Crystal, Symmetry, Case, Method, Remark, Result
tetragonal Ga2V2Nb, "P4/mbm, tetragonal", "vanadium-site Ti, 1 out of 12", hybrid DFT (HSE06), -, density of states N(E) averaged over approximately EF ± 0.4 eV 0.410 states/eV per atom
tetragonal Au2Nb3, "I4/mmm, tetragonal", "Au-site Ca, 1 out of 10", DFT (r2SCAN), -, density of states N(E) averaged over approximately EF ± 0.4 eV 0.627 states/eV per atom
perovskite TiLaO3, "Pnma, orthorhombic", "O-site P (4-fold site), 1 out of 24", DFT (PBEsol), -, density of states N(E) averaged over approximately EF ± 0.4 eV 0.420 states/eV per atom
TaIrAl, P-62m, -, WC, -, density of states N(E) averaged over approximately EF ± 0.4 eV 0.430 states/eV per atom
tetragonal InLa2Ge2, "P4/mbm, tetragonal", "In-site Pb, 1 out of 6", r²SCAN+SOC, -, density of states N(E) averaged over approximately EF ± 0.4 eV 0.431 states/eV per atom
monoclinic ScSi2, "C2/c, monoclinic", "Sc-site W, 1 out of 16", DFT (PBEsol), -, density of states N(E) averaged over approximately EF ± 0.4 eV 0.358 states/eV per atom
rhombohedral Ti5Zr3N8, "R-3m, rhombohedral", "N-site O (site 1 of 4), dopant: O, 12.5%", r²SCAN+SOC, -, density of states N(E) averaged over approximately EF ± 0.4 eV 0.401 states/eV per atom
tetragonal PtIr3, "P4/mmm, tetragonal", "Pt-site Fe, 1 out of 8", DFT (r2SCAN), -, density of states N(E) averaged over approximately EF ± 0.4 eV 0.970 states/eV per atom; near-EF spin polarization 0.33 %; total spin magnetic moment of the cell 4.057 μB; maximum local spin moment 3.417 μB
A15 PtV3, -, -, DFT-LDA, -, density of states N(E) averaged over approximately EF ± 0.4 eV 1.274 states/eV per atom
orthorhombic LaGe, "Pnma, orthorhombic", "Ge-site Ga, dopant: Ga, 6.25%", PBEsol+D3(BJ), -, density of states N(E) averaged over approximately EF ± 0.4 eV 0.815 states/eV per atom
monoclinic BiHfSr2O6, "P21/c, monoclinic", -, r²SCAN+rVV10, "doubtful: a missing or small moment may come from starting with too little spin, or none", density of states N(E) averaged over approximately EF ± 0.4 eV 0.211 states/eV per atom
monoclinic Cu2NiCo, "C2/m, monoclinic", -, DFT (r2SCAN), -, density of states N(E) averaged over approximately EF ± 0.4 eV 0.814 states/eV per atom; near-EF spin polarization -60.72 %; maximum local spin moment 1.950 μB; ΔE_mix vs. Pmma NiCu and Pmma CoCu 15.34 meV/atom
monoclinic ZrHf7C4S2O2, "Pm, monoclinic", -, DFT (PBEsol), -, density of states N(E) averaged over approximately EF ± 0.4 eV 0.269 states/eV per atom; ΔE_mix vs. R-3m Zr4C2SO and R-3m Hf4C2SO -2.866 meV/atom
hexagonal Pd6BaGe4, "P-6m2, hexagonal", "Ge-site In (9-fold site), 1 out of 12", hybrid DFT (HSE06), -, density of states N(E) averaged over approximately EF ± 0.4 eV 0.323 states/eV per atom
tetragonal NbSiSb, "P4/nmm, tetragonal", -, TPSS, -, density of states N(E) averaged over approximately EF ± 0.4 eV 0.222 states/eV per atom
D024 Pt3Ti, "P63/mmc, hexagonal", "Pt-site Pd (site 1 of 2), 1 out of 24", hybrid DFT (HSE06), -, density of states N(E) averaged over approximately EF ± 0.4 eV 0.239 states/eV per atom
chi-Co3W, -, -, r²SCAN+rVV10, -, density of states N(E) averaged over approximately EF ± 0.4 eV 0.596 states/eV per atom; near-EF spin polarization -1.57 %; maximum local spin moment 0.758 μB
hexagonal MoNb3N4, "P-6m2, hexagonal", "neutral Nb monovacancy (site 1 of 2), 32 atoms per supercell", r²SCAN+SOC, -, density of states N(E) averaged over approximately EF ± 0.4 eV 0.413 states/eV per atom
tetragonal SnRh2Cr, "I4/mmm, tetragonal", "neutral Rh-on-Sn antisite, 32 atoms per supercell", DFT (r2SCAN), "doubtful: the average over energy may be far from the value at the Fermi level itself, and can even change the other way", density of states N(E) averaged over approximately EF ± 0.4 eV 0.649 states/eV per atom
Fr2CuF5, P4/mmm, -, DFT (r2SCAN), -, density of states N(E) averaged over approximately EF ± 0.4 eV 0.247 states/eV per atom; near-EF spin polarization 46.35 %
Heusler Co2MnGa, Fm-3m, "Ni substituting for Ga, 25% Ni", hybrid DFT (HSE06), -, density of states N(E) averaged over approximately EF ± 0.4 eV 0.295 states/eV per atom; near-EF spin polarization -17.06 %; total spin magnetic moment of the cell 30.39 μB; maximum local spin moment 3.958 μB
tetragonal AlCoIrHf, "I-4m2, tetragonal", -, HISS, -, density of states N(E) averaged over approximately EF ± 0.4 eV 0.189 states/eV per atom; near-EF spin polarization 97.93 %; maximum local spin moment 1.642 μB
FeCoNi6, Cmcm, -, HISS, "doubtful: the run may have ended in a false, metastable or unconverged electronic or spin state", density of states N(E) averaged over approximately EF ± 0.4 eV 0.214 states/eV per atom; near-EF spin polarization -8.56 %
rhombohedral Ni9Ca2Sr, "R-3m, rhombohedral", -, DFT (PBEsol), -, density of states N(E) averaged over approximately EF ± 0.4 eV 1.136 states/eV per atom; near-EF spin polarization -26.64 %; maximum local spin moment 0.332 μB; ΔE_mix vs. R-3m CaNi3 and R-3m SrNi3 -2.484 meV/atom
orthorhombic Ag5Pd3, "Cmmm, orthorhombic", "neutral Pd-on-Ag antisite (site 3 of 3), 32 atoms per supercell", WC, -, density of states N(E) averaged over approximately EF ± 0.4 eV 0.511 states/eV per atom
Ge5Si2C, Pm, "neutral C vacancy, 32-atom cell", r²SCAN+rVV10+SOC, -, density of states N(E) averaged over approximately EF ± 0.4 eV 0.174 states/eV per atom
monoclinic Mo2VZrN4, "P2/m, monoclinic", -, DFT (r2SCAN), -, density of states N(E) averaged over approximately EF ± 0.4 eV 0.448 states/eV per atom
2Ha-TaSe2, -, "Se-site O, 1 out of 16", HSE03, "doubtful: the cells may differ in a second way, such as a distortion that only some of them made, so their differences needn't come from the stated change", density of states N(E) averaged over approximately EF ± 0.4 eV 0.511 states/eV per atom
orthorhombic W3TaS4Se4, "Pmm2, orthorhombic", "neutral Se-on-S antisite (next to 1 Ta and 2 W), 24 atoms per supercell", rev-vdW-DF2, -, density of states N(E) averaged over approximately EF ± 0.4 eV 0.321 states/eV per atom
La3Sn4Bi, I4/mcm, "neutral Sn-on-Bi antisite, 32-atom cell", DFT (r2SCAN), -, density of states N(E) averaged over approximately EF ± 0.4 eV 0.519 states/eV per atom
TaW3Mo4, Pmmm, "Re substituting for Mo (next to 8 W), 1 in 16", DFT (r2SCAN), -, density of states N(E) averaged over approximately EF ± 0.4 eV 0.441 states/eV per atom
hexagonal Hg3Sr, "P63/mmc, hexagonal", -, rSCAN, -, density of states N(E) averaged over approximately EF ± 0.4 eV 0.475 states/eV per atom